First-principles data

| Crystal | Symmetry | Method | n-type doping limit below the CBM [eV] | p-type Fermi level limit above Ev [eV] | Higher of the two doping limits, each measured into the gap from its band edge [eV] |
|---|---|---|---|---|---|
| monoclinic AgHg2InSe4 | #8 | the study of doping limits (r²SCAN, against HSE06's band edges) | -0.56 | 0.24 | 0.24 |